Calculated properties

Q: What does HISS give for trigonal Zn4SSe3 (11-20) in P3m1 (d_slab = 9.8 Å)?
A: The electron affinity is 3.25 eV.

Task: estimate the r²SCAN result for Co substituting for Sn in IrSn2 in Fm-3m (1 in 16) (remark: doubtful).
Answer: M_tot per cell 2.323 Bohr magnetons